Calculated properties

PBEsol predicts that barium rhenium hydride (Ba$_2$ReH$_7$) (Cm, #8) ((001) plane strained biaxially by +1.6%) has a theoretical smallest direct gap of 1.562 eV.